First-principles data

DD-PBE0 on HSE06 geometries gives the Pt–O complex (Pt_Si–O_i) in Si (charge +1, spin 1/2, about Cs symmetry, nucleus: Si with 3 Si at 2.36 to 2.39 Å and 1 Pt at 2.37 Å, 2.37 Å from the atom with the most spin, mean of 2 alike) (remark: probably depends on the cell's size; the isotropic part lacks core polarization) an isotropic ²⁹Si hyperfine coupling a of -10.1 MHz and an axial ²⁹Si hyperfine coupling b (A∥ = a + 2b) of -7.83 MHz.